| Formula | Space group | Method | Computed direct QP gap (G₀W₀+SOC) [eV] | Computed G₀W₀+SOC gap difference Eg(direct) − Eg(fundamental) [eV] |
|---|---|---|---|---|
| BaSrHf2O6 | Pmma, orthorhombic | G₀W₀@r2SCAN (with r2SCAN's spin-orbit coupling added) | 5.93 | 0.02 |
| LuOF | R-3m | G₀W₀@r2SCAN (with r2SCAN's spin-orbit coupling added) | 7.40 | 0.36 |
| Al2CO | Pmc21, orthorhombic | G₀W₀@r2SCAN (without spin-orbit coupling, for such light atoms) | 4.19 | 0.03 |
| CsAlI4 | I-4, tetragonal | G₀W₀@r2SCAN (with r2SCAN's spin-orbit coupling added) | 5.76 | 0.00 |
| Li2SeBr6 | R-3 | G₀W₀@r2SCAN (with r2SCAN's spin-orbit coupling added) | 3.86 | 0.10 |
| pyrite-type ZnF2 | - | G₀W₀@r2SCAN (with r2SCAN's spin-orbit coupling added) | 7.79 | 0.00 |
| RbBi3O4F2 | Amm2, orthorhombic | G₀W₀@r2SCAN (with r2SCAN's spin-orbit coupling added) | 4.06 | 0.05 |
| FrIO4 | I41/a, tetragonal | G₀W₀@r2SCAN (with r2SCAN's spin-orbit coupling added) | 6.11 | 0.01 |
| NaBi(SO4)2 | C2/m, monoclinic | G₀W₀@r2SCAN (with r2SCAN's spin-orbit coupling added) | 5.82 | 0.22 |
| BaBiO2Cl | Cmcm, orthorhombic | G₀W₀@r2SCAN (with r2SCAN's spin-orbit coupling added) | 4.76 | 0.03 |
| cubic perovskite CsHgF3 | - | G₀W₀@r2SCAN (with r2SCAN's spin-orbit coupling added) | 5.70 | 2.37 |
| Bi2OS2 | P4/nmm | G₀W₀@r2SCAN (with r2SCAN's spin-orbit coupling added) | 0.78 | 0.00 |
| Sr2PdO3 | Immm, orthorhombic | G₀W₀@r2SCAN (with r2SCAN's spin-orbit coupling added) | 2.55 | 0.40 |
| BaHfSe3 | Pnma, orthorhombic | G₀W₀@r2SCAN (with r2SCAN's spin-orbit coupling added) | 1.37 | 0.00 |
| LiBaAs | P-6m2, hexagonal | G₀W₀@r2SCAN (with r2SCAN's spin-orbit coupling added) | 1.41 | 0.00 |
| Cs2PoBr6 | Fm-3m | G₀W₀@r2SCAN (with r2SCAN's spin-orbit coupling added) | 3.67 | 0.27 |
| Hg3Te2Se | P3112, trigonal | G₀W₀@r2SCAN (with r2SCAN's spin-orbit coupling added) | 0.99 | 0.06 |
| Ca2HIO6 | P1 | G₀W₀@r2SCAN (with r2SCAN's spin-orbit coupling added) | 5.64 | 0.16 |
| Ba2Bi2O2S3 | C2/m, monoclinic | G₀W₀@r2SCAN (with r2SCAN's spin-orbit coupling added) | 2.22 | 0.07 |
| KIOF4 | Cm | G₀W₀@r2SCAN (with r2SCAN's spin-orbit coupling added) | 8.79 | 0.08 |
| TlPbBrCl2 | Cmcm, orthorhombic | G₀W₀@r2SCAN (with r2SCAN's spin-orbit coupling added) | 3.93 | 0.32 |
| Lu2SF4 | R-3m, rhombohedral | G₀W₀@r2SCAN (with r2SCAN's spin-orbit coupling added) | 6.14 | 0.00 |
| BaHAt | R-3m, rhombohedral | G₀W₀@r2SCAN (with r2SCAN's spin-orbit coupling added) | 3.91 | 0.40 |
| Hg3Te2I2 | R32 | G₀W₀@r2SCAN (with r2SCAN's spin-orbit coupling added) | 2.50 | 0.00 |
| Li4Pt3O8 | R-3m, rhombohedral | G₀W₀@r2SCAN (with r2SCAN's spin-orbit coupling added) | 3.39 | 0.00 |
| CsGaI4 | I-4 | G₀W₀@r2SCAN (with r2SCAN's spin-orbit coupling added) | 4.82 | 0.39 |
| LuWN3 | Pna21 | G₀W₀@r2SCAN (with r2SCAN's spin-orbit coupling added) | 2.16 | 0.14 |
| Cs2AgBiBr6 | Fm-3m, cubic | G₀W₀@r2SCAN (with r2SCAN's spin-orbit coupling added) | 3.01 | 0.67 |
| HgZnF4 | I41/a, tetragonal | G₀W₀@r2SCAN (with r2SCAN's spin-orbit coupling added) | 4.92 | 0.04 |
| Pb3AlF9·H2O | P-1 | G₀W₀@r2SCAN (with r2SCAN's spin-orbit coupling added) | 7.39 | 0.01 |
| AlF3·3H2O | Pc, monoclinic | G₀W₀@r2SCAN | 11.40 | 0.03 |
| ZnWO4 | P2/c, monoclinic | G₀W₀@r2SCAN (with r2SCAN's spin-orbit coupling added) | 4.49 | 0.00 |